First-principles data

Calculations on tetragonal ordered Mg0.2Cd0.8O (I4/m, No. 87) with NEVPT2 yield a Ni²⁺ ³A_2 → ³T_2 transition energy of 0.93 eV, a Ni²⁺ ³A_2 → ³T_1(F) transition energy of 1.62 eV and an E(³T_1(P)) of Ni²⁺ of 3.23 eV.
Calculations on tetragonal Zn2PdO4 (P4122, No. 91) with NEVPT2 yield a Ni²⁺ ³A_2 → ³T_2 transition energy of 1.23 eV, a Ni²⁺ ³A_2 → ³T_1(F) transition energy of 2.07 eV and an E(³T_1(P)) of Ni²⁺ of 3.62 eV.
Calculations on cubic ZnMo2O7 (Pa-3, No. 205) with NEVPT2 yield a Ni²⁺ ³A_2 → ³T_2 transition energy of 1.05 eV, a Ni²⁺ ³A_2 → ³T_1(F) transition energy of 1.77 eV and an E(³T_1(P)) of Ni²⁺ of 3.39 eV.
With NEVPT2, we obtain for double perovskite La2MgSnO6 a Ni²⁺ ³A_2 → ³T_2 transition energy of 1.08 eV, a Ni²⁺ ³A_2 → ³T_1(F) transition energy of 1.82 eV and an E(³T_1(P)) of Ni²⁺ of 3.40 eV.
Calculations on trigonal MgTa2O6 (P-31m, No. 162) with NEVPT2 yield a Ni²⁺ ³A_2 → ³T_2 transition energy of 0.65 eV, a Ni²⁺ ³A_2 → ³T_1(F) transition energy of 1.13 eV and an E(³T_1(P)) of Ni²⁺ of 2.88 eV.
With NEVPT2, we obtain for trigonal ZnTa2O6 (P-31m, No. 162) a Ni²⁺ ³A_2 → ³T_2 transition energy of 0.68 eV, a Ni²⁺ ³A_2 → ³T_1(F) transition energy of 1.17 eV and an E(³T_1(P)) of Ni²⁺ of 2.91 eV.
Calculations on Ba5SrMg2Si4O16 (P3m1) with NEVPT2 yield a Ni²⁺ ³A_2 → ³T_2 transition energy of 0.92 eV, a Ni²⁺ ³A_2 → ³T_1(F) transition energy of 1.56 eV and an E(³T_1(P)) of Ni²⁺ of 3.20 eV.
With NEVPT2, we obtain for Zn6Ti13O32 (P2/m) a Ni²⁺ ³A_2 → ³T_2 transition energy of 0.80 eV, a Ni²⁺ ³A_2 → ³T_1(F) transition energy of 1.37 eV and an E(³T_1(P)) of Ni²⁺ of 3.06 eV.
Calculations on rhombohedral Ca4ZnO5 (R-3m, No. 166) with NEVPT2 yield a Ni²⁺ ³A_2 → ³T_2 transition energy of 0.93 eV, a Ni²⁺ ³A_2 → ³T_1(F) transition energy of 1.58 eV and an E(³T_1(P)) of Ni²⁺ of 3.21 eV.
Calculations on CdZrO3 (R-3) with NEVPT2 yield a Ni²⁺ ³A_2 → ³T_2 transition energy of 0.71 eV, a Ni²⁺ ³A_2 → ³T_1(F) transition energy of 1.24 eV and an E(³T_1(P)) of Ni²⁺ of 2.94 eV.
Calculations on trigonal MgTiTeO6 (P-31c, No. 163) with NEVPT2 yield a Ni²⁺ ³A_2 → ³T_2 transition energy of 0.72 eV, a Ni²⁺ ³A_2 → ³T_1(F) transition energy of 1.24 eV and an E(³T_1(P)) of Ni²⁺ of 2.96 eV.
With NEVPT2, we obtain for monoclinic Zn10Ti19O48 (C2, No. 5) a Ni²⁺ ³A_2 → ³T_2 transition energy of 0.76 eV, a Ni²⁺ ³A_2 → ³T_1(F) transition energy of 1.30 eV and an E(³T_1(P)) of Ni²⁺ of 3.00 eV.
Calculations on trigonal Mg3Ga2Te4O18 (P321, No. 150) with NEVPT2 yield a Ni²⁺ ³A_2 → ³T_2 transition energy of 0.72 eV, a Ni²⁺ ³A_2 → ³T_1(F) transition energy of 1.24 eV and an E(³T_1(P)) of Ni²⁺ of 2.95 eV.